Fr2BiCu3F11 (francium bismuth copper fluoride) in No. 8 was studied in r²SCAN+U, where its E(lowest collinear) − E(spin spiral) equals 1.4 meV per magnetic atom and its angle away from parallel or antiparallel alignment for the spiral's nearest rotating spins equals 73 degrees.
Ni2Se3 (nickel selenide) in No. 194 was studied in r²SCAN+rVV10, where its ρ equals 6.98 g/cm3, its cohesive energy E_c equals 3.89 eV per atom and its electronic DOS g(E_F) equals 0.63 per eV per atom.
the (110) intermetallic Lu2Ni9Al surface in No. 65 was studied in r2SCAN, where its surface formation energy equals 2.06 J m⁻².
When MnCo2Si (Fm-3m) is measured, the saturation moment per atom is 1.24 μB (L2_1). full-Heusler MnCo2Si was studied in r²SCAN+rVV10, where its magnetic moment equals 1.25 μB/atom.